Calculated properties

[PBEsol] Mg3HgTe2Se2 (Cmm2, #35): formation energy from the elements = -0.79 eV/atom
[PET-OMAD-S (machine-learned potential)] L12 Pt3Sn, W_Sn center, site fraction 1/8: substitutional energy = 0.85 eV
[r²SCAN] TaNb2Mo3 (P4/mmm), Ti substituting for Nb, 1 in 8: a-axis length = 3.213 Å, unit-cell parameter c = 9.641 Å, mean dopant–neighbour distance over the 8 closest atoms = 2.782 Å, relative change in mean atomic volume = -0.475 %
[HISS] Ac2Cu2O5 (C2/m, #12): average DOS within approximately ±0.2 eV of the Fermi level = 0.141 states/eV per atom
[r2SCAN+rVV10] LaCoNiGa5 (Imm2, #44): formation energy from the elements = -0.51 eV/atom
[r2SCAN+rVV10] Sc2Mn2O7 (Fd-3m, #227), Cr_Mn center, site fraction 1/8 (remark: doubtful): calculated max. energy gap near EF = 0.757 eV
[PBEsol] Ca2AuGe2 (C2/m, #12): average DOS within approximately ±0.2 eV of the Fermi level = 0.310 states/eV per atom, Voigt–Reuss–Hill shear modulus = 40.97 GPa, Young's modulus (Voigt–Reuss–Hill average) = 101.3 GPa, isotropic Poisson ratio (VRH) = 0.236, polycrystalline P-wave velocity = 4.314 km s⁻¹, shear sound speed (polycrystalline) = 2.535 km s⁻¹
[r²SCAN] LaPdPb (P-62m): average volume per atom = 25.0 Å³ per atom
[PBEsol] HfZr3Zn2In5 (Pm): average volume per atom = 20.2 Å³ per atom
[HSE06] MgIn2SnAs4 (I-42m, #121), Ga_Mg center, site fraction 1/4 (remark: doubtful: it includes the strain energy of another functional's geometry): substitutional energy = 1.29 eV
[HSE06] Zr3Ru2Si4 (C2/m, #12): average DOS within approximately ±0.4 eV of the Fermi level = 0.374 states/eV per atom
[vdW-DF-cx] trigonal GaBP₂ (P3m1), zinc incorporated on the boron sublattice (site 2 of 2), 1 in 8 (remark: doubtful: it includes the strain energy of another functional's geometry): substitutional energy = 0.12 eV
[HSE06] Co2Pd2Ni5 (C2/m, #12), (100) facet, 10.2-Å-thick slab: calculated band gap = 0.00 eV
[LDA] IrCuO4 (I41md, #109), V_Ir^{0} center, supercell size: 24 atoms: average DOS within approximately ±0.4 eV of the Fermi level = 0.644 states/eV per atom
[HISS] ScInAl2N4 (C2/m, #12): electron effective mass m* = 0.54 m₀
[PBEsol] Pt2B (Fddd), (010) surface, 6.4 Å film (remark: doubtful): average DOS within approximately ±0.2 eV of the Fermi level = 0.423 states/eV per atom